F-terminated m-ZrO2(-111) (18.0 F nm⁻²), reaction Zr(NH2)3* + F* → Zr vacancy + ZrF(NH2)3(g) at a top Zr atom (originally bonded to 6 F; already out on the surface, 6.4 Å from its lattice site), in a rebuilt form of the surface, 1.33 nm² cell; HSE06-D3(BJ)//r²SCAN+rVV10 (remark: not checked against measurements; includes a rearrangement of the surface; the surface has many rebuilt forms, and lower ones may exist; the surface is metastable, as it has a lower form); energy change on desorption of the etch product 4.23 eV
amorphous Ga-Zn-O with Ga:Zn = 1:2, Ga atom (with a share of the trapped electrons; neighbours O at 1.87, 1.89 and 1.93 Å; nearest metal Zn at 2.43 Å; 4.1 Å from the defect) at interstitial H (charge -1; as a hydroxyl; nearest metals Ga at 2.3 Å, Zn at 2.4 Å, Zn at 2.6 Å, Zn at 2.7 Å and Zn at 3.0 Å); HSE06 on r²SCAN geometries (remark: such values missed their lab check; a learned potential made the glass; metals trap two of the electrons, and in HSE06 such forms are almost never as stable as charge +1; includes a lasting rearrangement of the glass); ⁷¹Ga QCC (C_Q) -16.5 MHz; quadrupolar asymmetry 0.79
wurtzite Al0.75Sc0.25N with Mg on 4.17% of the cation sites and Zr on 4.17% of the cation sites, stress-free, one quasi-random Al32Sc12Zr2Mg2N48 cell, lowest unconstrained path found for polarization reversal in 48 formula units; r²SCAN+rVV10; volume per cation at the transition state 23.21 Å³; c/a (TS) 1.514; calculated band gap E_g (at the transition state) 3.16 eV
near-interface Ga vacancy, Al2O3 on As-terminated (001) In0.5Ga0.5As, 5.4 Å into the In0.5Ga0.5As from interface 1, the upper As-terminated (001) face of In0.5Ga0.5As against Al2O3, at a site bonded to 4 As; TASK (remark: one site in one model; a metastable level in HSE06; the same calculation in HSE06 missed its lab check); -2/-3 trap level above the In0.5Ga0.5As valence band edge 0.45 eV
zinc-blende GaAs (space group F-43m), O on As's site next to Si on Ga's site, charge -1, spin 1/2, about Cs symmetry, nucleus: Si with 1 O at 1.60 Å and 3 As at 2.37 to 2.50 Å, part of the defect, 3.8 Å from the atom with the most spin; DFT-HSE06 (remark: this charge is never the stable one); net spin within the atom's Voronoi cell 0.002 electrons
diamond-cubic germanium (space group No. 227), C–O complex (C(Ge)–O(i)), at the measured lattice, charge 0, Cs symmetry, atom: the defect's O, with 2 Ge as neighbours; DFT-r2SCAN; ω_E (stiffest axis, all other atoms clamped) 824 1/cm; single-atom vibrational frequency along the axis of intermediate stiffness with all other atoms frozen 330 1/cm; Einstein wavenumber along the softest principal axis (all other atoms fixed) 113 1/cm
amorphous-phase In2O3, In atom (bonded to 5 O; 2.94 Å from the defect) at an O vacancy holding two H (charge 0; as two H on metals; the missing O was bonded to 4 In; nearest metals In at 2.1 Å, In at 2.2 Å, In at 2.4 Å, In at 2.9 Å and In at 3.9 Å); DFT-r2SCAN (remark: such values missed their lab check, which had only other elements; a learned potential made the glass); ¹¹⁵In NQCC (C_Q) 258 MHz; quadrupolar asymmetry 0.29
NH3* → NH2* + H* on Ru(10-15) with 1.2 2,4-dimethylpentadienyl ligands per nm² preadsorbed, 1.69 nm² cell, dmpd: 2,4-dimethylpentadienyl; RPBE//rev-vdW-DF2 (remark: not checked against measurements); surface reaction energy ΔE, each adsorbate in its own cell -0.49 eV
oxygen interstitial (O_i) in a-In-Ga-Zn-O with In:Ga:Zn = 3:1:1, at a site where it rests at charge 0 as a peroxide ion, with O bonded to Zn at 2.00 Å, In at 2.19 Å, In at 2.21 Å, and O bonded to In at 2.33 Å, In at 2.42 Å, Zn at 2.50 Å, In at 2.55 Å; DFT-r2SCAN (remark: a learned potential made the glass; not checked against measurements, and a related check on crystals missed; a single hole may be bound too weakly; one site in one model; includes a lasting rearrangement of the glass); trap depth E_c − E_t (-1/-2) 0.52 eV; trap level E_t − E_v (-1/-2) 0.54 eV
anatase titanium dioxide (space group No. 141), F–Y complex (F(O)–Y(Ti)), charge +1, spin 1/2, about C2v symmetry, nucleus: Ti with 6 O at 1.82 to 2.14 Å, 2.14 Å from the atom with the most spin, mean of 2 alike; r²SCAN on HSE06 geometries (remark: a lower, rearranged state exists; in a test radical the isotropic part was over 25% off the all-electron value); ⁴⁷Ti Fermi contact term a_iso 3.92 MHz; ⁴⁷Ti anisotropic hyperfine coupling b (A∥ = a + 2b) -0.17 MHz
amorphous Ga-Zn-O with Ga:Zn = 2:1, O atom (bonded to 1 Ga and 2 Zn; 3.33 Å from the defect) at interstitial H (charge +1; as a hydroxyl; nearest metals Ga at 2.3 Å, Ga at 2.5 Å, Ga at 2.5 Å, Ga at 2.7 Å and Zn at 2.8 Å); DFT-r2SCAN (remark: not checked against measurements; a learned potential made the glass; includes a lasting rearrangement of the glass; without the cell's charged background, about 0.2 eV higher per unit of positive charge; with the core hole its sign may differ); ΔE_B(O 1s, initial state) with respect to the pristine-film O average 0.11 eV; O 1s binding energy shift in the initial-state approximation, relative to the same atom without the defect 0.23 eV
hexagonal lanthanum oxide (space group No. 164), Zr–vacancy complex (Zr(La)–Vac(O)), charge +2, spin 1/2, on the O site with 4 La at a mean 2.39 Å, about C3v symmetry, nucleus: La with 6 O at 2.36 to 2.65 Å, with the most spin, mean of 3 alike; r²SCAN on HSE06 geometries (remark: hardly checked against measurements for such a metal; the orbital term is left out, and may be large; the isotropic part lacks core polarization); A_iso(¹³⁹La) 238 MHz; b(¹³⁹La) (A∥ = a_iso + 2b) 24.2 MHz
gas-phase dissociative electron attachment e⁻ + CoCp(PF3) → CoCp⁻ + PF3; B2GP-PLYP-D3(BJ)//ωB97X-D3(BJ) (remark: not checked against measurements; a structure keeps a stray imaginary mode); thermochemical threshold at 0 K 1.24 eV
α-cristobalite SiO2(101) surface with 4.9 single silanol groups per nm², band of the Si-O stretch of OH bonded to Si (mixed with the motion of the slab's own bonds; the higher in wavenumber of 2 such; one mode per cell) at the reacting site after the step O-Ru(C5H5)* + H2O → O-Ru(OH)* + CpH (earlier: RuCp2 binds at O-H and loses Cp as CpH), 1.6 nm² cell; r²SCAN+rVV10 (remark: the product may have lower forms); mean length of the bonds involved in the stretch 1.593 Å; Cartesian IFC between the bonded atoms in the bond direction 31.9 eV/Å²; weight of the assigned motion in the band 69 %
gas-phase C2H4⁺ formation via e⁻ + ZrF4(C2H4) → ZrF4 + C2H4⁺ + 2e⁻; CCSD(T)//ωB97X-D3(BJ) (remark: not checked against measurements); thermochemical threshold at 0 K 10.78 eV
sapphire (alumina), Zr–H complex (Zr(Al)–H(i)), charge -1, spin 1/2, about C1 symmetry, nucleus: O with 3 Al at 1.82 to 1.92 Å and 1 Zr at 2.07 Å, 2.07 Å from the atom with the most spin; DFT-HSE06; ¹⁷O A-tensor eigenvalue of smallest magnitude 4.98 MHz; ¹⁷O HFC principal value A_ii (second largest in magnitude) 5.88 MHz; oxygen-17 hyperfine interaction tensor eigenvalue farthest from zero -8.66 MHz; A_iso^core(¹⁷O) 2.29 MHz